Simulation summary

formula & space group & system & lab value & functional & remark & result \\
\hline
C$_{18}$H$_{10}$Br$_2$N$_2$O$_4$ & P2$_1$/c & - & - & r2SCAN+D3(BJ) & - & lattice constant a 11.83 Å; b-axis lattice constant 4.797 Å; cell parameter along the c axis 14.60 Å; mass density 2.002 g cm⁻³; average nearest-neighbor distance ⟨d$_{NN}$⟩ 1.212 Å; angle between the a and c axes of the conventional cell 106.9 ° \\
GaCoCr$_4$S$_8$ & F$\bar{4}$3m & - & - & PBEsol & doubtful & lattice constant a 9.709 Å; mass density 4.305 g cm⁻³; average nearest-neighbor distance ⟨d$_{NN}$⟩ 2.256 Å \\
CrSi & P2$_1$/c & uniaxial strain ∥ [100]: -3% & unstrained CrSi (cubic, P213): density 5.43 g/cm³ (theoretical density) & r2SCAN & - & lattice constant a 4.336 Å; b-axis lattice constant 4.472 Å; cell parameter along the c axis 5.336 Å; mass density 5.752 g cm⁻³; average nearest-neighbor distance ⟨d$_{NN}$⟩ 2.347 Å; d$_{min}$(Si–first shell) 2.347 Å \\
Rb4SiO4 & P-1 & - & - & r2SCAN & - & lattice constant a 6.734 Å; b-axis lattice constant 6.842 Å; cell parameter along the c axis 9.290 Å; mass density 3.985 g cm⁻³; average nearest-neighbor distance ⟨d$_{NN}$⟩ 2.137 Å; d$_{min}$(Rb–first shell) 2.700 Å \\